Simulation summary

1. bare W(110) versus amorphous Si3N4 with 4.3 NH2 and 4.3 NH per nm², initial uptake of bis(cyclopentadienyl)dihydridomolybdenum after the inhibitor bis(dimethylamino)dimethylsilane (100 Pa; a full layer wherever it stays), precursor at 10 Pa: transition-state theory on r²SCAN+rVV10 (no better than guessing on published processes) (remark: this method missed its lab check on sticking probabilities; first steps on ideal surfaces, not a film's selectivity; one patch of a glass that a learned potential made; the slab has a lower form; this approach missed its lab check on selectivity; uptake on W(110) may be too high) log10 of the W(110)/Si₃N₄ uptake rate ratio at 150 °C 15.1, log10 of the W(110)/Si₃N₄ uptake rate ratio at 250 °C 12.3, log10 of the W(110)/Si₃N₄ uptake rate ratio at 350 °C 10.4